Relaxed structures from a DFT study of an As vacancy near the interface of pseudomorphic Al0.25Ga0.75As on GaAs(001)

They can include metastable forms and reference structures, such as a clean host or a free molecule. Learned potentials proposed many of the starting structures, and made any amorphous part.

A periodic cell (Al24As191Ga168, charge -1), relaxed in HSE06:
383
Lattice="11.3359 11.3359 0 -11.3359 11.3359 0 0 0 34.0223" pbc="T T T"
As 1.412 1.424 0.717
As -1.414 4.254 0.713
As 4.25 4.252 0.713
As -4.246 7.079 0.716
As 1.418 7.075 0.717
As 7.081 7.081 0.715
As -7.092 9.932 0.716
As -1.407 9.91 0.716
As 4.254 9.909 0.715
As 9.918 9.934 0.715
As 1.427 12.721 0.726
As -4.26 12.756 0.716
As 7.085 12.754 0.715
As -1.411 15.587 0.71
As 4.247 15.591 0.71
As 1.402 18.452 0.726
Ga 0.004 2.849 2.149
Ga -2.824 5.665 2.149
Ga 2.829 5.654 2.149
Ga -5.67 8.505 2.124
Ga 5.662 8.492 2.148
Ga -2.833 11.334 2.124
Ga 8.507 11.346 2.148
Ga -5.679 14.174 2.149
Ga 0.01 14.16 2.123
Ga 5.662 14.169 2.135
Ga -2.828 17.005 2.134
Ga 2.822 17.014 2.123
Ga 0.003 8.487 2.151
Ga 2.83 11.285 2.169
Ga -8.506 11.352 2.151
Ga 0.003 19.89 2.17
As -4.252 9.92 3.537
As 7.084 9.92 3.549
As -1.391 12.731 3.534
As 4.245 12.741 3.546
As 1.416 15.588 3.539
As -1.411 18.433 3.546
As 4.225 18.442 3.534
As -1.419 1.44 3.568
As 1.416 4.252 3.579
As -1.396 7.067 3.577
As 4.254 7.062 3.567
As 1.442 9.834 3.611
As -9.946 10.006 3.612
As -7.105 12.771 3.577
As -4.238 15.582 3.552
As 7.07 15.594 3.552
Ga -2.799 14.16 4.944
Ga 5.631 17.015 4.945
Ga 2.814 2.84 5.039
Ga 0.019 5.663 5.04
Ga -8.513 8.54 4.961
Ga -2.837 8.498 4.955
Ga 8.521 8.523 4.967
Ga -5.666 11.341 4.956
Ga 0.011 11.299 4.962
Ga 5.648 11.316 4.969
Ga 2.825 14.161 4.959
Ga 8.482 14.173 4.982
Ga -5.649 17.001 4.983
Ga 0.008 17.014 4.961
Ga 0.013 0.145 5.092
Ga 2.82 8.358 5.091
As -4.322 7.126 6.346
As -4.181 12.713 6.346
As -1.469 4.276 6.401
As -1.379 9.862 6.378
As 4.245 9.883 6.39
As -7.124 9.976 6.378
As 9.924 9.955 6.39
As 1.419 12.731 6.372
As 7.054 12.749 6.377
As -7.034 15.562 6.401
As -1.4 15.586 6.37
As 4.233 15.588 6.37
As -4.221 18.426 6.377
As 1.414 18.444 6.372
As 1.322 1.662 6.599
As 1.511 6.841 6.599
Ga -2.915 5.713 7.746
Ga -5.587 14.126 7.746
Ga 0.029 8.402 7.785
Ga -5.711 8.544 7.782
Ga 5.68 8.479 7.796
Ga -2.791 11.295 7.782
Ga 2.822 11.302 7.799
Ga -8.532 11.437 7.785
Ga 8.489 11.359 7.796
Ga 0.01 14.159 7.784
Ga 5.644 14.171 7.796
Ga -2.811 17.004 7.796
Ga 2.823 17.015 7.784
Ga 0.011 19.873 7.799
Ga -0.105 3.272 8.217
Ga 2.938 5.231 8.217
As -1.461 7.049 9.178
As 4.294 7.05 9.223
As -7.104 7.102 9.199
As -4.251 9.919 9.193
As 1.417 9.865 9.201
As 7.084 9.919 9.209
As -9.919 9.974 9.201
As -1.399 12.737 9.199
As 4.232 12.737 9.202
As -7.042 12.789 9.178
As 9.875 12.789 9.223
As -4.227 15.587 9.201
As 1.417 15.587 9.201
As 7.06 15.587 9.201
As -1.399 18.438 9.202
Ga 2.938 3.273 10.184
Ga -0.104 5.23 10.184
Ga 0.029 0.101 10.616
Ga 2.804 8.402 10.616
Ga -8.514 8.537 10.603
Ga -2.847 8.479 10.606
Ga 8.545 8.544 10.619
Ga 0.011 11.302 10.603
Ga 5.624 11.295 10.619
Ga -5.656 11.359 10.606
Ga -2.811 14.171 10.606
Ga 2.823 14.159 10.618
Ga 0.01 17.015 10.618
Ga 5.644 17.004 10.606
Ga 8.421 14.126 10.656
Ga -5.587 17.049 10.656
As 1.511 1.662 11.802
As 1.322 6.84 11.802
As -1.468 4.226 12.001
As -4.282 7.09 12.025
As -1.412 9.883 12.012
As 4.212 9.862 12.023
As -7.091 9.956 12.012
As 9.957 9.977 12.023
As -4.221 12.749 12.025
As 1.414 12.731 12.029
As -7.034 15.613 12.001
As -1.4 15.589 12.032
As 4.233 15.586 12.032
As 1.419 18.444 12.029
As 7.014 12.713 12.055
As -4.181 18.462 12.055
Ga 0.013 8.358 13.31
Ga -8.516 11.481 13.31
Ga 0.019 2.84 13.362
Ga -2.854 5.665 13.419
Ga 2.814 5.663 13.362
Ga -5.688 8.523 13.434
Ga 5.67 8.498 13.446
Ga -2.815 11.316 13.434
Ga 2.822 11.299 13.44
Ga 8.499 11.341 13.446
Ga -5.649 14.174 13.419
Ga 0.008 14.161 13.441
Ga 2.825 17.014 13.441
Ga 0.011 19.876 13.44
Ga 5.632 14.159 13.457
Ga -2.798 17.015 13.457
As -1.397 1.436 14.825
As 1.417 4.251 14.823
As -1.42 7.062 14.834
As 4.23 7.068 14.825
As 1.391 9.833 14.79
As -9.893 10.005 14.79
As -7.083 12.777 14.834
As -4.238 15.593 14.85
As 7.071 15.581 14.85
As -7.092 7.098 14.856
As -4.251 9.919 14.853
As 7.085 9.919 14.865
As -1.411 12.741 14.856
As 4.224 12.732 14.868
As 1.417 15.587 14.862
As -1.392 18.444 14.868
Ga 0.003 0.016 16.25
Ga -8.506 8.553 16.233
Ga 0.003 11.285 16.232
Ga -2.824 2.837 16.253
Ga 2.829 2.849 16.253
Ga 0.004 5.654 16.252
Ga 5.657 5.665 16.252
Ga -2.829 8.492 16.255
Ga 2.83 8.487 16.251
Ga 8.503 8.505 16.279
Ga -5.674 11.346 16.253
Ga 5.666 11.334 16.277
Ga -2.829 14.169 16.268
Ga 2.823 14.161 16.279
Ga 0.01 17.014 16.278
Ga 5.662 17.005 16.267
As 1.419 1.425 17.683
As -1.415 4.251 17.686
As 4.249 4.253 17.686
As -4.25 7.082 17.684
As 1.413 7.077 17.682
As 7.077 7.08 17.683
As -7.083 9.933 17.684
As -1.419 9.907 17.684
As 4.243 9.909 17.683
As 9.928 9.931 17.683
As 1.404 12.722 17.674
As -4.254 12.756 17.684
As 7.091 12.757 17.683
As -1.412 15.59 17.689
As 4.247 15.586 17.689
As 1.428 18.452 17.674
Ga 0.001 2.835 19.105
Ga -2.833 5.667 19.104
Ga 2.832 5.668 19.105
Ga -5.667 8.505 19.098
Ga 0.001 8.494 19.103
Ga 5.664 8.498 19.103
Ga -8.504 11.345 19.103
Ga -2.836 11.334 19.098
Ga 2.832 11.328 19.103
Ga 8.505 11.34 19.103
Ga -5.67 14.172 19.104
Ga -0.002 14.156 19.095
Ga 5.671 14.172 19.103
Ga -2.838 17.003 19.103
Ga 2.835 17.019 19.095
Ga 0.002 19.847 19.103
As -1.414 1.417 20.532
As -4.252 4.253 20.531
As 1.415 4.253 20.533
As -7.081 7.088 20.528
As -1.416 7.081 20.532
As 4.251 7.082 20.532
As -9.919 9.926 20.53
As -4.253 9.921 20.527
As 1.413 9.916 20.53
As 7.083 9.921 20.524
As -1.419 12.748 20.528
As 4.252 12.749 20.523
As -7.083 12.754 20.532
As -4.254 15.589 20.531
As 1.415 15.589 20.513
As -1.416 18.422 20.523
Al 0 0.002 21.949
Ga -2.834 2.835 21.949
Al -5.668 5.67 21.946
Al 5.667 5.668 21.948
Ga -8.501 8.504 21.946
Ga -2.835 8.502 21.947
Ga 2.833 8.501 21.949
Ga 8.502 8.503 21.944
Al -5.668 11.336 21.947
Al -0.001 11.335 21.945
Al 5.667 11.336 21.943
Ga -2.835 14.169 21.947
Ga 2.834 14.174 21.938
Al -0.001 17.001 21.937
Ga 2.834 2.835 21.951
Al -0.001 5.668 21.95
As 1.415 1.415 23.37
As -1.416 4.254 23.37
As 4.253 4.254 23.37
As -4.254 7.084 23.368
As 1.414 7.083 23.37
As 7.084 7.084 23.366
As -7.082 9.921 23.368
As -1.416 9.922 23.368
As 4.253 9.922 23.366
As 9.921 9.921 23.367
As -4.253 12.75 23.368
As 1.415 12.754 23.362
As 7.081 12.751 23.366
As -1.414 15.59 23.364
As 4.252 15.59 23.364
As 1.414 18.416 23.362
Ga 0 2.834 24.791
Ga -2.835 5.669 24.792
Ga 2.834 5.669 24.791
Ga -5.669 8.502 24.792
Ga -0.001 8.504 24.792
Ga 5.668 8.503 24.789
Ga -8.502 11.335 24.792
Ga -2.834 11.337 24.792
Ga 2.833 11.339 24.787
Ga 8.501 11.336 24.789
Ga -5.667 14.17 24.792
Ga 0.001 14.171 24.788
Ga 5.666 14.171 24.789
Ga -2.833 17.004 24.789
Ga 2.833 17.004 24.788
Ga 0 19.836 24.788
As -1.416 1.414 26.213
As -4.256 4.253 26.214
As 1.415 4.253 26.214
As -1.416 7.084 26.215
As 4.254 7.084 26.213
As -4.253 9.921 26.215
As 1.414 9.925 26.214
As 7.082 9.921 26.213
As -7.082 12.75 26.215
As -1.414 12.753 26.214
As 4.251 12.753 26.214
As -4.251 15.589 26.214
As 1.414 15.589 26.214
As -1.414 18.418 26.214
As 4.251 18.418 26.214
As 1.415 21.254 26.214
Al -0.001 -0.001 27.632
Ga -2.835 2.834 27.632
Ga 2.834 2.834 27.632
Al -5.67 5.668 27.635
Al -0.001 5.669 27.632
Al 5.669 5.669 27.632
Ga -2.835 8.503 27.635
Ga 2.834 8.504 27.632
Ga 8.502 8.502 27.632
Al -5.668 11.336 27.635
Al 0 11.339 27.636
Al 5.667 11.337 27.632
Ga -2.833 14.171 27.635
Ga 2.833 14.171 27.636
Al 0.001 17.004 27.636
Ga 2.833 19.835 27.636
As 1.414 1.415 29.049
As -1.416 4.253 29.049
As 4.253 4.253 29.049
As 1.415 7.083 29.049
As -4.255 7.084 29.053
As 7.083 7.084 29.051
As -7.083 9.921 29.053
As -1.415 9.922 29.053
As 4.253 9.922 29.051
As 9.92 9.921 29.051
As -4.252 12.751 29.053
As 1.414 12.754 29.058
As 7.082 12.751 29.051
As -1.414 15.59 29.055
As 4.252 15.589 29.056
As 1.415 18.416 29.058
Ga -0.001 2.835 30.473
Ga -2.834 5.668 30.475
Ga 2.834 5.668 30.473
Ga -5.669 8.503 30.48
Ga 0.001 8.501 30.474
Ga 5.668 8.502 30.477
Ga -8.503 11.338 30.474
Ga -2.834 11.336 30.48
Ga 2.834 11.334 30.478
Ga 8.501 11.336 30.477
Ga -5.669 14.171 30.475
Ga -0.001 14.173 30.486
Ga 5.668 14.169 30.477
Ga -2.835 17.006 30.477
Ga 2.834 17.001 30.486
Ga -0.001 19.84 30.478
As -1.416 1.418 31.895
As -4.253 4.253 31.897
As 1.414 4.253 31.894
As -7.084 7.086 31.904
As -1.414 7.081 31.895
As 4.253 7.081 31.895
As -9.924 9.926 31.897
As -4.253 9.921 31.903
As 1.417 9.917 31.897
As 7.082 9.922 31.9
As -1.415 12.749 31.904
As 4.256 12.747 31.9
As -7.085 12.753 31.895
As -4.254 15.59 31.897
As 1.414 15.589 31.915
As -1.418 18.423 31.9
Al 0.001 0.009 33.32
Ga -2.833 2.836 33.319
Ga 2.832 2.835 33.318
Al -5.665 5.667 33.32
Al 0.001 5.668 33.318
Al 5.666 5.667 33.319
Ga -8.505 8.511 33.321
Ga -2.831 8.498 33.32
Ga 2.832 8.494 33.32
Ga 8.501 8.505 33.325
Al -5.672 11.34 33.32
Al 0.002 11.328 33.321
Al 5.669 11.334 33.325
Ga -2.838 14.171 33.32
Ga 2.835 14.156 33.328
Al -0.001 17.018 33.328

A periodic cell (Al24As191Ga168, charge -2, net moment 1 μB), relaxed in HSE06:
383
Lattice="11.3359 11.3359 0 -11.3359 11.3359 0 0 0 34.0223" pbc="T T T"
As -1.404 4.245 0.708
As -4.232 7.067 0.716
As 1.423 7.072 0.708
As -7.071 9.911 0.704
As -1.399 9.9 0.716
As 4.257 9.914 0.702
As -9.912 12.744 0.706
As -4.243 12.739 0.704
As 1.425 12.732 0.713
As 7.09 12.747 0.702
As -7.076 15.58 0.706
As -1.401 15.576 0.696
As 4.272 15.579 0.713
As -4.248 18.413 0.702
As 1.428 18.406 0.696
As -1.409 21.252 0.702
Ga 0.014 2.829 2.139
Ga 2.839 5.655 2.138
Ga -5.653 8.491 2.131
Ga 5.669 8.496 2.13
Ga -8.488 11.329 2.131
Ga -2.823 11.321 2.131
Ga 2.837 11.31 2.147
Ga 8.508 11.335 2.13
Ga -5.661 14.157 2.132
Ga 0.008 14.156 2.131
Ga 5.695 14.167 2.147
Ga -2.821 16.993 2.117
Ga 2.848 16.996 2.131
Ga 0.012 19.826 2.118
Ga -2.809 5.655 2.154
Ga 0.013 8.477 2.154
As -1.408 1.409 3.544
As -7.068 7.072 3.546
As 4.259 7.076 3.544
As -4.234 9.902 3.546
As 7.089 9.915 3.538
As -7.076 12.744 3.549
As -1.404 12.736 3.546
As 4.256 12.748 3.54
As -4.232 15.577 3.528
As 1.421 15.583 3.541
As -1.409 18.414 3.531
As 1.427 21.237 3.529
As -4.21 4.233 3.577
As 1.428 4.24 3.555
As -1.38 7.048 3.585
As 1.435 9.879 3.577
Ga -5.652 16.992 4.95
Ga -2.767 2.832 5.025
Ga 0.039 5.629 5.042
Ga -5.643 5.66 4.973
Ga 2.836 8.436 5.025
Ga -8.488 8.497 4.962
Ga -2.815 8.482 4.971
Ga -11.323 11.321 4.951
Ga -5.654 11.322 4.966
Ga 0.007 11.312 4.973
Ga 5.671 11.333 4.959
Ga -8.493 14.162 4.99
Ga -2.829 14.157 4.962
Ga 2.838 14.166 4.963
Ga 0.002 17.002 4.964
Ga -2.826 19.83 4.958
As -4.219 7.064 6.395
As -7.074 9.908 6.375
As -1.396 9.887 6.395
As 4.258 9.915 6.375
As -9.923 12.72 6.362
As -4.241 12.742 6.375
As 1.42 12.749 6.376
As 7.089 12.746 6.375
As -7.051 15.592 6.361
As -1.421 15.588 6.373
As 4.255 15.584 6.376
As -4.245 18.42 6.365
As 1.416 18.425 6.373
As -1.415 21.25 6.365
As -1.305 4.175 6.494
As 1.492 6.974 6.494
Ga -2.78 5.637 7.803
Ga 0.031 8.448 7.803
Ga -5.65 8.502 7.79
Ga 5.688 8.514 7.792
Ga -2.834 11.318 7.79
Ga 2.836 11.328 7.796
Ga 8.491 11.317 7.792
Ga -8.455 11.376 7.796
Ga -5.708 14.124 7.796
Ga -0.005 14.168 7.79
Ga 5.676 14.168 7.796
Ga -2.852 16.995 7.804
Ga 2.836 17.009 7.79
Ga 0.009 19.856 7.804
Ga 0.139 2.738 8.017
Ga 2.931 5.53 8.015
As -4.246 4.249 9.209
As -1.363 7.031 9.242
As -7.091 7.096 9.203
As 4.319 7.129 9.227
As 1.418 9.914 9.209
As 7.088 9.917 9.211
As -9.93 9.961 9.198
As -4.296 9.963 9.218
As 9.876 12.685 9.228
As -1.429 12.759 9.203
As 4.252 12.752 9.207
As -7.307 12.976 9.23
As -4.293 15.598 9.198
As 1.412 15.592 9.203
As -1.422 18.426 9.198
Ga 1.927 3.745 9.492
Ga -5.807 11.474 10.545
Ga 0.108 5.559 10.641
Ga -5.672 5.674 10.609
Ga -8.52 8.538 10.6
Ga -2.839 8.506 10.599
Ga 2.847 8.498 10.619
Ga 8.502 8.501 10.631
Ga -0.006 11.34 10.609
Ga 5.67 11.334 10.628
Ga -2.87 14.189 10.6
Ga 2.83 14.174 10.617
Ga 8.506 14.157 10.62
Ga -0.01 17.014 10.621
Ga 0.021 0.046 10.694
Ga 5.622 5.647 10.693
As 1.483 1.633 11.818
As 4.033 4.186 11.816
As -1.423 4.233 12.049
As -4.268 7.106 12.025
As 1.434 7.091 12.048
As 7.087 7.088 12.043
As -1.438 9.936 12.025
As 4.249 9.925 12.046
As 9.916 9.917 12.043
As -7.125 9.983 12.005
As -4.315 12.794 12.005
As 1.41 12.758 12.034
As 7.079 12.754 12.046
As -1.435 15.594 12.027
As 4.246 15.594 12.034
As 1.41 18.438 12.027
Ga -8.598 11.471 13.321
Ga -5.805 14.265 13.32
Ga 0.031 2.772 13.396
Ga 2.894 5.638 13.396
Ga -2.844 5.681 13.428
Ga -0.013 8.512 13.428
Ga -5.701 8.553 13.407
Ga 2.829 11.343 13.45
Ga -2.885 11.37 13.407
Ga -0.016 14.182 13.438
Ga 5.661 14.174 13.45
Ga 2.822 17.02 13.438
Ga 5.669 8.5 13.457
Ga 8.504 11.335 13.457
Ga -2.847 17.013 13.457
Ga -0.009 19.85 13.457
As 1.405 4.263 14.825
As -7.096 7.115 14.845
As -4.274 9.942 14.846
As -9.921 9.976 14.818
As -7.121 12.789 14.807
As -1.447 12.764 14.845
As -4.31 15.589 14.817
As -1.423 1.429 14.865
As -4.261 4.266 14.863
As -1.428 7.096 14.855
As 4.238 7.091 14.865
As 1.402 9.929 14.863
As 7.077 9.926 14.875
As 4.241 12.763 14.873
As 1.406 15.598 14.861
As -1.422 18.425 14.874
Ga 2.813 2.855 16.244
Ga -8.521 8.546 16.242
Ga -5.708 11.375 16.23
Ga -2.879 14.189 16.242
Ga -2.839 2.843 16.272
Ga -5.683 5.691 16.263
Ga 0.003 5.665 16.25
Ga 5.66 5.678 16.267
Ga -2.851 8.519 16.256
Ga 2.824 8.507 16.271
Ga 8.496 8.508 16.285
Ga 5.661 11.343 16.283
Ga 11.326 11.344 16.267
Ga -0.023 11.351 16.262
Ga 2.821 14.183 16.278
Ga -0.009 17.012 16.282
As 1.408 1.431 17.687
As -1.422 4.265 17.691
As 4.237 4.26 17.687
As -4.262 7.101 17.689
As 1.402 7.09 17.691
As 7.075 7.089 17.701
As -7.096 9.944 17.678
As -1.433 9.93 17.689
As 4.238 9.927 17.7
As 9.915 9.929 17.701
As -4.277 12.764 17.678
As 1.398 12.762 17.693
As 7.076 12.765 17.7
As -1.442 15.59 17.682
As 4.242 15.605 17.693
As 1.413 18.445 17.683
Ga -0.007 2.842 19.103
Ga -2.842 5.679 19.102
Ga 2.825 5.675 19.103
Ga -5.682 8.522 19.095
Ga -0.012 8.51 19.101
Ga 5.658 8.508 19.111
Ga 2.82 11.346 19.108
Ga 8.495 11.345 19.111
Ga -8.514 11.352 19.101
Ga -2.855 11.35 19.095
Ga -5.684 14.182 19.101
Ga -0.021 14.18 19.102
Ga 5.658 14.184 19.108
Ga -2.843 17.01 19.11
Ga 2.824 17.025 19.102
Ga -0.006 19.847 19.11
As -1.42 1.424 20.535
As -4.259 4.264 20.533
As 1.408 4.26 20.533
As -7.089 7.098 20.53
As -1.424 7.092 20.532
As 4.243 7.088 20.535
As -9.925 9.93 20.534
As -4.264 9.931 20.529
As 1.403 9.927 20.533
As 7.076 9.928 20.536
As -7.091 12.759 20.533
As -1.43 12.757 20.53
As 4.242 12.761 20.533
As -4.263 15.593 20.534
As 1.403 15.6 20.525
As -1.42 18.424 20.535
Al -0.005 0.007 21.949
Ga -2.84 2.842 21.947
Ga 2.827 2.841 21.947
Al -5.675 5.679 21.945
Al -0.007 5.675 21.946
Al 5.661 5.673 21.949
Ga -8.508 8.511 21.948
Ga -2.843 8.511 21.944
Ga 2.826 8.508 21.947
Ga 8.496 8.507 21.948
Al -5.677 11.345 21.947
Al -0.011 11.343 21.945
Al 5.66 11.344 21.947
Ga -2.844 14.176 21.948
Ga 2.822 14.181 21.943
Al -0.006 17.01 21.949
As 1.411 1.419 23.37
As -1.419 4.258 23.368
As 4.249 4.256 23.37
As -4.258 7.089 23.368
As 1.409 7.087 23.369
As 7.079 7.086 23.37
As -7.087 9.926 23.37
As -1.422 9.926 23.368
As 4.248 9.926 23.367
As 9.918 9.925 23.37
As -4.259 12.755 23.37
As 1.408 12.757 23.365
As 7.078 12.756 23.367
As -1.42 15.592 23.369
As 4.247 15.596 23.365
As 1.412 18.423 23.369
Ga -0.003 2.838 24.789
Ga -2.838 5.673 24.787
Ga 2.83 5.671 24.789
Ga -5.672 8.506 24.79
Ga -0.005 8.506 24.787
Ga 5.664 8.506 24.788
Ga -8.505 11.34 24.791
Ga -2.839 11.34 24.79
Ga 2.829 11.341 24.786
Ga 8.498 11.34 24.788
Ga -5.672 14.173 24.791
Ga -0.004 14.173 24.789
Ga 5.663 14.175 24.786
Ga -2.837 17.007 24.79
Ga 2.831 17.008 24.789
Ga -0.003 19.841 24.79
As -1.416 1.416 26.212
As -4.255 4.255 26.21
As 1.414 4.254 26.213
As -7.084 7.084 26.213
As -1.416 7.084 26.211
As 4.252 7.084 26.212
As -9.921 9.921 26.215
As -4.254 9.922 26.214
As 1.413 9.922 26.21
As 7.082 9.922 26.212
As -7.083 12.751 26.215
As -1.416 12.752 26.213
As 4.251 12.753 26.21
As -4.253 15.589 26.215
As 1.414 15.59 26.212
As -1.415 18.419 26.215
Al 0 0 27.631
Ga -2.835 2.835 27.629
Ga 2.834 2.834 27.631
Al -5.667 5.668 27.629
Al -0.001 5.669 27.629
Al 5.668 5.668 27.631
Ga -8.501 8.501 27.633
Ga -2.834 8.502 27.63
Ga 2.833 8.503 27.629
Ga 8.502 8.502 27.631
Al -5.668 11.336 27.633
Al 0 11.335 27.629
Al 5.667 11.337 27.629
Ga -2.833 14.169 27.633
Ga 2.834 14.17 27.63
Al 0.001 17.003 27.633
As -1.413 4.251 29.046
As -4.25 7.08 29.047
As 1.417 7.081 29.046
As -1.412 9.918 29.047
As 4.255 9.919 29.047
As -9.919 12.748 29.048
As 1.418 12.747 29.046
As 7.085 12.749 29.047
As -7.08 15.587 29.048
As 4.257 15.586 29.046
As -4.251 18.417 29.049
As -1.413 21.255 29.049
As -7.079 9.918 29.05
As -4.25 12.747 29.05
As -1.41 15.585 29.052
As 1.419 18.414 29.052
Ga 0.003 2.832 30.472
Ga -2.83 5.665 30.471
Ga 2.836 5.665 30.472
Ga -5.662 8.497 30.474
Ga 0.003 8.498 30.471
Ga 5.67 8.499 30.472
Ga -8.498 11.333 30.473
Ga -2.829 11.33 30.474
Ga 2.836 11.332 30.472
Ga 8.505 11.334 30.472
Ga -5.665 14.166 30.473
Ga 0.006 14.163 30.475
Ga 5.672 14.168 30.472
Ga -2.831 17 30.473
Ga 2.842 16.998 30.475
Ga 0.004 19.835 30.473
As -1.409 1.411 31.891
As -4.246 4.248 31.891
As 1.42 4.248 31.891
As -7.072 7.075 31.894
As -1.408 7.076 31.891
As 4.257 7.078 31.891
As -9.915 9.916 31.892
As -4.243 9.911 31.895
As 1.42 9.914 31.891
As 7.086 9.918 31.891
As -7.077 12.745 31.892
As -1.407 12.74 31.894
As 4.258 12.746 31.89
As -4.248 15.583 31.892
As 1.428 15.576 31.894
As -1.409 18.413 31.892
Ga -2.825 2.831 33.315
Al -5.654 5.662 33.319
Al 0.007 5.662 33.314
Ga -8.492 8.496 33.312
Ga -2.823 8.491 33.32
Ga 2.837 8.494 33.315
Al -11.329 11.332 33.313
Al -5.659 11.327 33.312
Al 0.006 11.323 33.319
Al 5.671 11.333 33.313
Ga -8.496 14.164 33.315
Ga -2.828 14.16 33.312
Ga 2.847 14.157 33.325
Al -5.664 16.997 33.313
Al 0.011 16.993 33.306
Ga -2.83 19.834 33.313
